structurally rearranged OH-functionalized amorphous InGaZnO4 surface following OH-to-Br ligand exchange at 3.4 nm⁻², 1.16 nm² cell | r2SCAN+rVV10 (remark: a rebuilt layer, which a real surface needn't reach; one patch of a glass that a learned potential made) | number of severed backbonds in the slab cell: 4
rearranged form of amorphous SiO2 with F, one impact of a neutral 25 eV Ar atom, incident along the normal, on a line that passes 0.81 Å from F at the top and 1.47 Å from Si 1.3 Å below the top, slab at 0 K | r2SCAN molecular dynamics (remark: not checked against measurements; one trajectory, not a mean; a learned potential made the glass) | final polar angle of the scattered Ar atom relative to the surface normal: 24 deg | angular deflection of the scattered argon from its initial direction: 156 deg
silicon (100)-(2×1) surface, dimer dangling bonds each saturated by one H, reaction Si-H* + SiH2I2 → Si-SiH2I* + HI (ligand exchange on a hydrogen-ended surface), 1.18 nm² cell | transition-state theory on ωB97M-V//r2SCAN+rVV10 with a CCSD(T) cluster correction (remark: not checked against measurements) | log10 of the rate constant in s⁻¹ from the adsorbed state at 300 °C: -1.8 | log10 of the rate constant in s⁻¹ from the adsorbed state at 400 °C: 0.4
the reaction CH3CHC* → CH2CHC* + H* on Ru(10-11) | harmonic transition-state theory on r2SCAN+rVV10//rev-vdW-DF2 (remark: the same calculation in rev-vdW-DF2 missed its lab check on barriers) | decadic logarithm of the forward rate coefficient in s⁻¹ at 200 °C: 11.2 | decadic logarithm of the forward rate coefficient in s⁻¹ at 300 °C: 11.4 | decadic logarithm of the forward rate coefficient in s⁻¹ at 400 °C: 11.6 | log10 of the backward rate constant in site⁻¹ s⁻¹ at 300 °C and unit coverages: 5.7